DFT results

## BiN3S4Cl4 (space group P-1)
r²SCAN+rVV10 shifted to the HSE06 gap results
threshold energy for direct absorption of 1 per micrometer: 3.04 eV
theoretical absorption onset relative to the band gap: 0.07 eV
threshold energy for direct absorption of 10 per micrometer: 3.47 eV
direct optical absorption coefficient α at λ = 589 nm: 0.00 per μm
ideal solar conversion efficiency of a 0.5 micron thick PV cell without phonon-assisted absorption: 3.3 %

## Sr2Pd4SnBi3 (space group P-4m2)
r²SCAN+rVV10 results
volume per atom: 25 Å³/atom

## AlGd3Ni8 (space group P63/mmc)
r²SCAN results
g(E_F): 0.77 per eV per atom

## Nb3PtV8 (space group R3m)
r²SCAN results
energy width ΔE of the hyperbolic window: 0.00 eV
average interband ε₂ between 800 and 2500 nm: 56

## CaCl6RbTl (space group P312)
HSE results
theoretical band gap E_g: 3.8 eV

## FeB-type AgYb
r²SCAN results
PDOS(E_F) of ytterbium 5d orbitals per eV per atom of Yb: 0.58
PDOS(E_F) of ytterbium 4f orbitals per eV per atom of Yb: 0.71
PDOS(E_F) of silver 4d orbitals per eV per atom of Ag: 0.030

## GePdY2 (space group Amm2)
r²SCAN results
n(Y 4d) per atom summed over filled states: 1.9
occupied Y 4d band center relative to the Fermi level: -2.01 eV
n(Pd 4d) per atom summed over filled states: 9.3
occupied Pd 4d band center relative to the Fermi level: -3.37 eV
n(Ge 4s) per atom summed over filled states: 1.4
occupied Ge 4s band center relative to the Fermi level: -8.45 eV

## C18H20O2 (space group P-1)
r²SCAN+rVV10 results
electron effective mass at 3° from the b axis: 2.9 m0
electron effective mass m_e* at 6° from the (001) normal: 18 m0